Simulation summary

DFT (r2SCAN) run on scandium copper silicide ScCuSi (space group P-62m) finished: shear elastic modulus = 84 GPa, Young's modulus E = 204 GPa
r2SCAN+rVV10 run on strontium cerium oxide Sr2CeO4 (space group Pbam) finished: shear elastic modulus = 51 GPa, Young's modulus E = 132 GPa
DFT (r2SCAN) run on Li3Zn2SbO6 (space group C2/m) finished: shear elastic modulus = 61 GPa, Young's modulus E = 155 GPa
DFT (r2SCAN) run on calcium rhodium arsenide CaRh6As4 (space group P-6m2) finished: shear elastic modulus = 67 GPa, Young's modulus E = 179 GPa
r2SCAN+rVV10 run on cadmium zinc sulfide CdZnS2 (space group Pmn21) finished: shear elastic modulus = 24 GPa, Young's modulus E = 64 GPa
r2SCAN+U run on lutetium copper oxide LuCuO3 (space group Pnma) finished: shear elastic modulus = 70 GPa, Young's modulus E = 183 GPa
DFT (r2SCAN) run on ZrPt2Cu intermetallic (space group P4/mmm) finished: shear elastic modulus = 49 GPa, Young's modulus E = 136 GPa
DFT (r2SCAN) run on Bi3SbTe6 (space group P21/m) finished: shear elastic modulus = 7 GPa, Young's modulus E = 20 GPa
r2SCAN+rVV10 run on half-Heusler TiPtGe (space group F-43m) finished: shear elastic modulus = 68 GPa, Young's modulus E = 181 GPa
r2SCAN+rVV10 run on ZrNi2Zn3 intermetallic (space group P6/mmm) finished: shear elastic modulus = 70 GPa, Young's modulus E = 182 GPa
DFT (r2SCAN) run on Li3MoO4 (space group I-42m) finished: shear elastic modulus = 70 GPa, Young's modulus E = 171 GPa
DFT (r2SCAN) run on melilite-type Ca2ZnGe2O7 finished: shear elastic modulus = 18 GPa, Young's modulus E = 51 GPa
DFT (r2SCAN) run on InCr3Re2Se8 (space group R-3m) finished: shear elastic modulus = 29 GPa, Young's modulus E = 77 GPa
DFT (r2SCAN) run on barium palladium arsenide BaPdAs (space group P-6m2) finished: shear elastic modulus = 27 GPa, Young's modulus E = 70 GPa
DFT (r2SCAN) run on yttrium zirconium oxide Y3ZrO (space group Pm-3m) finished: shear elastic modulus = 40 GPa, Young's modulus E = 102 GPa
DFT (r2SCAN) run on thulium tantalum boride TmTa2B6 (space group P6/mmm) finished: shear elastic modulus = 223 GPa, Young's modulus E = 525 GPa